Calculated properties

Crystal, Symmetry, Case, Method, Remark, Result, experiment
Ti₂SiO₆, "P4₂/mnm, #136", -, r2SCAN+U, -, net magnetic moment μ 0.00 Bohr magnetons per atom, -
Ru₃Si, "I4/mmm, #139", -, r2SCAN, -, volume per atom 13.2 Å^3/atom, -
Ag₂Te (disilver telluride), "Pnma, #62", without spin polarization, r2SCAN+rVV10, -, heat of formation -0.07 eV/atom, Ag2Te (orthorhombic): formation enthalpy = -36 kJ/mol (298 K)
Li₂Cr₂B₄O₁₂H₃, "P1, #1", -, r2SCAN+U, -, mass per unit volume 3.52 g cm⁻³; energy relative to competing phases 76 meV/atom, -
Pt2ScInTe5, Pm, no spin, r2SCAN+rVV10, -, heat of formation -0.58 eV/atom, -
MnGaVO₈As, "P1, #1", -, HSE06, the magnetic order is undecided, net magnetic moment μ 0.33 Bohr magnetons per atom, -
Ti3VN4, Pm-3m, -, r2SCAN-L, -, net magnetic moment μ 0.00 Bohr magnetons per atom, -
Cs₂AgO₄N, "P1, #1", without spin polarization, r2SCAN, -, heat of formation -0.94 eV/atom, -
ReTaBaNaO₆, "F-43m, #216", -, HSE06, -, calculated band gap 0.93 eV, -
Bi₅MnLa₃, "P6₃/mcm, #193", -, "r2SCAN+DMFT at 600 K with a fixed double counting, paramagnetic", -, gap in the paramagnetic DMFT spectral function 0.0 eV; largest equal-time local moment ⟨m_z²⟩^(1/2) from dynamical mean-field theory (DMFT) 3.84 μ_B; largest dynamically screened local magnetic moment along a single axis in the paramagnetic phase (DMFT) 3.72 μ_B, -
SbB₂O₃F₃, "P2₁, #4", -, "diffusion Monte Carlo on cohesion (with LDA's fixed nodes, against r2SCAN+rVV10)", -, diffusion Monte Carlo correction to the cohesive energy -0.10 eV/atom, -
Fe₁₆Ti₄Hf₃Sb, "P-43m, #215", -, r2SCAN, -, compression modulus 151 GPa, -
TiLi₁₁P₅, "Cm, #8", -, r2SCAN, -, compression modulus 40 GPa, -
Mn₂Ge, "Fm-3m, #225", -, r2SCAN, -, net magnetic moment μ 0.00 Bohr magnetons per atom, -
MoGe, "Cmcm, #63", without spin polarization, r2SCAN+rVV10, -, heat of formation -0.16 eV/atom, -
Co₄B₆O₁₃, "I-43m, #217", element: Co, PBEsol+U+V (U and V by linear response), -, highest PBEsol+U+V on-site magnetic moment 2.52 μ_B, -